Crystal & System & Method & Remark & Direct multiphonon-emission cross section for valence-band hole capture at 300 K, q = -1 [cm²] \\
\hline
ferroelectric orthorhombic hafnium oxide & interstitial H (H_i), net magnetization 1 μB (q = 0), 0 μB (q = -1), metastable geometry for q = 0 & r²SCAN + one-dimensional multiphonon theory with HSE06 coupling & one charge is never the lowest (negative U); from an extrapolated curve; other routes probably dominate; near or past the s-wave limit, so it only shows fast capture; such values missed their lab check badly, and real capture can be far faster & 1.9e-13 \\